Computed values

Compound	Space group	Method	Remark	Result
Pd7Fe	No. 225	DFT-LDA	-	second-order elastic constant C44 104.6 GPa; largest local spin magnetic moment μ_spin 3.280 μB; magnetocrystalline anisotropy per atom (positive favours an easy axis over an easy plane) 0.000 meV atom⁻¹; Ku 0.000 MJ/m³; orbital magnetic moment of the most magnetic element 0.073 μB; Poisson's ratio from the Hill-averaged bulk and shear moduli 0.351
CuHfZr	No. 129	WC	doubtful: it includes the strain energy of another functional's geometry	formation energy from the elements -0.13 eV per atom